Computed values

r2SCAN on HSE06 geometries gives the point defect Au_C in cubic diamond (C) (charge -2, spin 1/2, about Cs symmetry, nucleus: C with 4 C at 1.49 to 1.57 Å, 1.49 Å from the atom with the most spin, mean of 2 alike) a spin-up minus spin-down electron count in the atom's Voronoi cell of -0.004 electrons.
HSE06 gives a defect pair of vanadium replacing silicon and a silicon vacancy defect in 4H-SiC [P6₃mc, no. 186] (lowest-energy configuration for each charge state) (remark: the spin is unsure; not checked against measurements) a lowest eigenvalue of the elastic dipole tensor in charge state -2, with the Fermi level at the VBM (positive for lattice expansion) of 4.3 eV, a second-largest principal value of the elastic dipole tensor Pij at q = -2 with the Fermi level at the valence band edge (positive sign for expansion) of 6.0 eV and a largest eigenvalue of the defect force-dipole tensor at charge -2, with the Fermi level at the valence band edge (positive when the defect expands the lattice) of 9.7 eV.
LAK on r2SCAN geometries gives a Ga atom (bonded to 4 O at 1.84 to 1.92 Å) (the higher in coupling of 2 such) in amorphous In-Ga-Zn oxide (In:Ga:Zn = 2:3:1) (defect-free, quenched sample 7) (remark: such values missed their lab check; a learned potential made the glass; the sign means little, as η is near 1) a ⁷¹Ga QCC (C_Q) of 19.0 MHz.
ωB97X-D3(BJ) predicts that the product complex of the gas-phase ligand exchange Pt(CH3)2(cod) + Al(N(CH3)2)3 → Pt(N(CH3)2)(CH3)(cod) + Al(N(CH3)2)2(CH3) (singlet; cod: 1,5-cyclooctadiene) has a relative entropy at 298 K and 1 bar (vs. separated reactants) of -220.8 J/(mol K) and a Hirshfeld charge of the first reactant fragment of 0.19 e.
RPBE predicts that Br diffusion along the Rh(111)/Al-terminated α-Al₂O₃(0001) coincidence interface (commensurate 3:1 interface supercell, rotated 30°, Al₂O₃ strained -2.2%/-2.2%) (remark: the same calculation in r2SCAN missed its lab check; an idealized interface; the cell's two interfaces act on each other across the thin layer) has a segregation energy relative to the most stable site in bulk Rh (negative = favourable) of -1.60 eV.
PBEsol gives silicon- and carbon-doped cubic rocksalt AlN (8.33% of cation sites and 8.33% of anion sites, respectively) (no applied stress, one SQS realization with cell contents Al₄₄Si₄C₄N₄₄) (remark: not checked against measurements) a lattice constant a of 4.049 angstrom.
ωB97M-V/SMD//B3LYP-D4 predicts that transition state 2 along the aqueous OH⁻ + N(CH₃)₄⁺ pathway cleaving Si-N in Si(OH)₃-NHSi(OH)₃, a cluster representing silicon nitride (3 further explicit waters, etchant at 1 mol/L, its parts already together, associative path; at this point: H transfer) has a Si(central)–N(leaving) Wiberg index of 0.48, a charge of the central Si in Knizia's intrinsic atomic orbital scheme of 1.83 e and a leaving N atom charge (IAO) of -1.08 e.
DD-PBE0 on HSE06 geometries predicts that As on In's site in zinc-blende InP [F-43m] (charge +1, spin 1/2, about Td symmetry, nucleus: In with 4 P at 2.55 to 2.61 Å, 2.61 Å from the atom with the most spin, mean of 12 alike) (remark: the isotropic part lacks core polarization) has an isotropic hyperfine coupling constant a_iso for ¹¹⁵In of -7.20 MHz and a ¹¹⁵In dipolar hyperfine coupling T (A∥ = A_iso + 2T) of 1.53 MHz.
ωB97X-D3(BJ) gives the product complex of the gas-phase ligand exchange Sb(N(CH3)2)3 + SiH2Cl2 → Sb(N(CH3)2)2Cl + SiH2ClN(CH3)2 (singlet) a length of the Sb–N bond that is cleaved in the reaction of 2.97 angstrom, a MBO(Sb–N) for the bond broken during the reaction of 0.07, a length of the Si–Cl bond that is cleaved in the reaction of 3.95 angstrom, a MBO(Si–Cl) for the bond broken during the reaction of 0.00, a r_Sb–Cl (bond formed during the reaction) of 2.37 angstrom and a Mayer bond index of the Sb-Cl bond that the reaction creates of 0.92.
r2SCAN gives cobalt at a Σ7 (321)[1̄11] symmetrical tilt grain boundary in face-centered cubic copper (solute coverage of 1.05 nm⁻²) (remark: this method missed its lab check; the solute's site lies off the boundary plane) an energy change on moving the solute from its most stable bulk Cu site to the most stable segregation site (negative if bound) of -0.02 eV.
harmonic transition-state theory on RPBE//rev-vdW-DF2 gives the reaction NiCp2* → Ni(cyclo[CCHCHCHCH])(Cp)* + H* on Ni/Si-terminated NiSi(111) precovered with 7.8 Ni per nm² (A = 1.54 nm²) (remark: an adsorbate's ring lies on the surface, and has nearly left its metal; the barrier may be far too high, as the path may not begin at the reactant's lowest pose; may be too fast, as any rise to the separated fragments isn't counted) a base-10 logarithm of the forward reaction rate constant in s⁻¹ at 200 °C of 4.8, a base-10 logarithm of the forward reaction rate constant in s⁻¹ at 300 °C of 6.4 and a base-10 logarithm of the forward reaction rate constant in s⁻¹ at 400 °C of 7.5.
r2SCAN ΔSCF on r2SCAN+rVV10 geometries gives a C atom (in C6H6N; bonded to H and 2 C; one of 5 alike) of the adsorbed product of the step OH* + aniline → NHPh* + H2O on HfO₂(1̄11) (monoclinic, hydroxylated, 2.3 terminal OH nm⁻² + 2.3 bridging OH nm⁻²) (0.76 nm⁻² coverage) (remark: not checked against measurements; the product may have lower forms) a core-level C 1s binding-energy shift (relative to C bonded to H and 2 C in gaseous aniline, C-C 1.39 to 1.40 Å) of -0.63 eV, an initial-state part of the C 1s shift (relative to C bonded to H and 2 C in gaseous aniline, C-C 1.39 to 1.40 Å) of 0.61 eV and a final-state (screening) part of the C 1s shift (relative to C bonded to H and 2 C in gaseous aniline, C-C 1.39 to 1.40 Å) of -1.24 eV.
rev-vdW-DF2 gives an ordered monolayer of the amine C6H7N (R-NH2 → RNH2*, R = phenyl) on bare β-Mo₂N(001) (grafting density 3.69 molecules/nm², 2 per simulation cell) (remark: this kind of calculation missed its lab check; r2SCAN+rVV10's magnetism here may be an artefact; a ring has leant over, and binds through its carbons) a z_max(molecules) − z_max(uncoated surface), excluding H atoms of 3.9 angstrom.
harmonic transition-state theory on optB88-vdW//rev-vdW-DF2 gives CH₃CH₂OH(ads) → CH₃CH₂O(ads) + H(ads) on acetylacetonate-covered Ru(0001) (2.5 ligands/nm²) (1.59 nm² cell, acac: acetylacetonate) (remark: the same calculation in rev-vdW-DF2 missed its lab check on clean surfaces' barriers; an adsorbed state may be short-lived; the barrier may be too high, as the path starts above the reactants' lowest state) a log₁₀(k_−1/s⁻¹), reverse step, per site with θ = 1 for each reacting adsorbate, T = 300 °C of 1.8.
PBEsol gives a single Ru adatom on single-layer WSe₂ with its in-plane lattice constant expanded by 1.5% in both directions (remark: the same calculation in r2SCAN+rVV10 missed its lab check on metal adatoms) an adatom binding energy relative to the free atom (negative = bound) of -3.150 eV.
ωB97M-V//ωB97X-D3(BJ) predicts that the gas-phase dissociative ionization e⁻ + MnCp(CO)(CNMe) → MnCp(CO) + CNMe⁺ + 2 e⁻ (CNMe: methyl isocyanide) (remark: not checked against measurements; a ground state's spin is unsure) has a thermochemical threshold at 0 K of 12.47 eV.
HSE06 on r2SCAN geometries predicts that an O atom (bonded to 4 Zn; 1.81 Å from the defect) at an O vacancy (charge +2; the missing O was bonded to 4 Zn; nearest metals Zn at 1.6 Å, Zn at 1.9 Å, Zn at 2.2 Å, Zn at 2.5 Å and Zn at 3.1 Å) in a-GaZnO (Ga:Zn = 1:5) (remark: such values missed their lab check; a learned potential made the glass; includes a lasting rearrangement of the glass) has a ¹⁷O C_Q of 2.71 MHz.
HSE06 on r2SCAN geometries gives anatase TiO₂ (I41/amd) doped with Sb on 6.25% of the Ti sites (1.8×10²¹ cm⁻³) (neutral dopants on a regular lattice, r2SCAN cell of the dopant-free crystal, SOC off) (remark: this method missed its lab check) a theoretical band gap change of the undoped host at the same electron concentration in a jellium background of -0.060 eV, a Drude effective mass of the pure host with as many conduction electrons on a homogeneous positive background of 0.952 m_0 and a bare plasma energy of the jellium-doped host at the same electron density of 1.63 eV.
rev-vdW-DF2 gives an ordered monolayer of the phosphonic acid C7H9O3P (R-PO(OH)2 → RPO3H* + ½ H2, R = benzyl) on clean Al(111) single-crystal surface (grafting density 4.84 molecules/nm², 2 per simulation cell) (remark: this kind of calculation missed its lab check) a z_max(molecules) − z_max(uncoated surface), excluding H atoms of 8.3 angstrom.
HSE06 ΔSCF on r2SCAN geometries gives an O atom (neighbours Ga at 1.86 Å (which has 4 O), Zn at 1.92 Å (4 O), In at 2.15 Å (5 O); 2.91 Å from the defect) at an O vacancy (charge 0; the missing O was bonded to 3 In; nearest metals In at 1.7 Å, In at 2.0 Å, In at 2.3 Å, Ga at 3.0 Å and Ga at 3.5 Å) in a-In–Ga–Zn–O with cation ratio In:Ga:Zn = 3:2:1 (remark: not checked against measurements; a learned potential made the glass) an O 1s chemical shift in binding energy, referenced to the average of all O sites in the defect-free film of 0.00 eV.
LAK on r2SCAN geometries gives an O atom (bonded to 3 Ga at 1.82 to 2.00 Å) in a-InGaO (In:Ga = 1:5) (non-defective cell, melt-quench realization 4) (remark: such values missed their lab check; a learned potential made the glass) a ¹⁷O C_Q of 4.47 MHz.
HSE06 on r2SCAN geometries gives an O atom (bonded to 3 Ga; 3.26 Å from the defect) at interstitial H (charge -1; as a hydroxyl; nearest metals Ga at 2.3 Å, Ga at 2.3 Å, Zn at 3.0 Å, Ga at 3.0 Å and Ga at 3.1 Å) in amorphous Ga-Zn oxide (Ga:Zn = 5:1) (remark: such values missed their lab check; a learned potential made the glass; the structure isn't a minimum in HSE06; metals trap two of the electrons) a ¹⁷O C_Q of 5.96 MHz.
r2SCAN+rVV10 predicts that the reaction P=O + HCl → P(Cl)-OH of one molecule with one P=O bond in BPSG with an atomic ratio B:P:Si = 3:2:14 (modeled as Si₂₈B₆P₄O₇₅) (at a 1.45 Å bond chosen as representative, where the P under attack has four O neighbors at 1.45, 1.57, 1.57 and 1.58 Å and the O of the double bond is bonded to 1 P) (remark: not checked against measurements; the glass is a bond-switching model) has a reactant complex energy with respect to the isolated molecule and the empty glass of -0.59 eV.
r2SCAN+rVV10 predicts that a near-interface W vacancy in the amorphous HfO₂/monolayer WSe₂ stack (z = 3.2 Å into the ML WSe₂ from interface 1, site with 6 Se nearest neighbours) (remark: one site in one model; the carrier is trapped on other atoms nearby; the defect moves or rebonds away from this site; not converged with the cell's size; the same calculation in HSE06 missed its lab check) has an effective electron correlation energy, U_eff, of the defect in charge state +2 of 0.49 eV.
r2SCAN+rVV10 gives an O atom (in CH3O3S; bonded to S, and to Cu of the surface) of reacted MeSO3H (split into CH3O3S (on Cu) and H (on O)) on Cu₂O(111) (clean surface) (0.81 nm⁻² coverage) (remark: another termination may be more stable; the surface is metastable, as it has a lower form; includes a rearrangement of the slab; other products may be lower) a bond length d(O-S) of 1.50 angstrom, an interatomic distance of the O-Cu bond (adsorbate to substrate) of 1.86 angstrom and a height above the topmost non-hydrogen atom of the adsorbate-free surface of 1.3 angstrom.
PBEsol at r2SCAN's lattice predicts that the W_Hf-Hᵢ associate in HfZrO₄ (hafnium zirconium oxide) [Pc, no. 7] (polar orthorhombic phase, Hf and Zr in alternate (001) planes, charge -2, C1 symmetry, local vibrational mode: the 3rd highest of 3) (remark: may lie within the host's longitudinal optical band) has a ν_harm of 768 1/cm.
LAK ΔSCF on r2SCAN geometries gives a Zn atom (neighbours O at 1.93, 2.01, 2.04, 2.16 and 2.26 Å; nearest metal Zn at 2.84 Å; 2.36 Å from the defect) at interstitial H (charge +1; as a hydroxyl; nearest metals Zn at 2.4 Å, In at 2.6 Å, Zn at 2.7 Å, In at 2.7 Å and In at 2.8 Å) in amorphous In-Zn oxide (In:Zn = 5:1) (remark: not checked against measurements; a learned potential made the glass; without the cell's charged background, about 0.2 eV higher per unit of positive charge) a Zn 2p chemical shift in binding energy, referenced to the average of all Zn sites in the defect-free film of 0.38 eV.
RPBE//rev-vdW-DF2 gives adsorbed CHCNH on Co/Si-terminated CoSi₂(110) (remark: the same calculation in rev-vdW-DF2 missed its lab check) an E_form (ref. CH₄(g), NH₃(g), H₂(g)) of 3.79 eV.
LAK on r2SCAN geometries gives an O atom (bonded to 3 In at 2.08 to 2.17 Å) in amorphous In₂O₃ (a-In₂O₃) (non-defective cell, melt-quench realization 7) (remark: such values missed their lab check; a learned potential made the glass) a ¹⁷O C_Q of 4.93 MHz.
r2SCAN gives a Zn atom (bonded to 4 O; 2.93 Å from the defect) at interstitial H (charge -1; as a hydroxyl; nearest metals In at 2.6 Å, In at 2.6 Å, In at 2.6 Å, Ga at 2.7 Å and Zn at 2.9 Å) in a-In–Ga–Zn–O with cation ratio In:Ga:Zn = 5:1:6 (remark: such values missed their lab check; a learned potential made the glass; it may ionize in a larger cell; metals trap two of the electrons, and in HSE06 such forms are almost never as stable as charge +1; includes a lasting rearrangement of the glass) a ⁶⁷Zn NQCC (C_Q) of 25.5 MHz and a quadrupolar asymmetry parameter ηQ of 0.50.
rev-vdW-DF2 with HSE06 band edges predicts that Ca on Si's site in ZrSiO4 [I41/amd] (with the pure elements as reservoirs) (remark: not converged with the cell's size; not checked against measurements) has a midgap formation energy of 4.94 eV and a most stable charge state with the Fermi level at midgap of -2 e.
r2SCAN predicts that an O atom (bonded to 3 In; 3.39 Å from the defect) at an O vacancy with one H 3.2 Å away (charge -1; as H on metal; the missing O was bonded to 2 In, 1 Ga and 1 Zn; the metals nearest to the vacant site are Ga at 1.5 Å, In at 1.9 Å, In at 2.1 Å, Ga at 3.7 Å and In at 3.8 Å) in a-In–Ga–Zn–O with cation ratio In:Ga:Zn = 4:1:1 (remark: such values missed their lab check; a learned potential made the glass; it may ionize in a larger cell; metals trap two of the electrons, and in HSE06 such forms are almost never as stable as charge +1; includes a lasting rearrangement of the glass) has a ¹⁷O C_Q of 5.32 MHz and a quadrupolar asymmetry parameter ηQ of 0.55.